Computed values

amorphous SiO2 with 4.1 Si-CH3 per nm², Si atom (in a molecule with no bond to the surface; bonded to 3 O and C) of intact adsorbed (3-aminopropyl)triethoxysilane, coverage 0.69 per nm² / r²SCAN+rVV10 (remark: one small patch, and a learned potential made the glass) / shortest Si-O bond distance: 1.63 Å / largest bond length d(Si–O): 1.64 Å / bonded Si–C distance: 1.85 Å / vertical offset Δz from the highest non-H atom of the pre-adsorption surface: 1.0 Å